hybrid DFT (HSE06) predicts that missing O atom near the interface of an Al2SiO5 film on GaN(0001) (5.0 Å into the amorphous Al2SiO5 from interface 1, the Ga face, (0001), of GaN against Al2SiO5, total charge 0, reaction: the O vacancy + H2 → 2 H on its cations) (remark: one path at one site in one model; may include a change elsewhere in the stack; not checked against measurements) has a relative energy of the initial state (zero: separated neutral site and H2 gas molecule) of 0.13 eV, an E_TS − E(site⁰) − E(H2, gas) of 1.94 eV and an E_FS − E(site⁰) − E(H2, gas) of -0.48 eV.